DFT results

| formula | system | method | remark | transition level below conduction band (+2/+1) [eV] | transition level above valence band (+2/+1) [eV] |
|---|---|---|---|---|---|
| peroxide state of self-trapped holes (charge +2) in amorphous Ga-Zn oxide with cation ratio Ga:Zn = 5:1 | on atoms within a few Å of an O site at the top of the valence band, originally bonded to Ga at 1.86 Å, Zn at 1.96 Å, Zn at 1.97 Å, Ga at 2.14 Å | DFT (r2SCAN) | a learned potential made the glass; not checked against measurements, and a related check on crystals missed; a single hole may be bound too weakly; one site in one model; the holes would rather be in the valence band | 2.36 | -0.19 |